Simulation summary

## the gas-phase dissociative ionization e⁻ + SeH(SH) → SeH⁺ + SH + 2 e⁻
ωB97M-V//ωB97X-D3(BJ) results
remark: not checked against measurements
thermochemical reaction threshold ΔE(0 K): 12.09 eV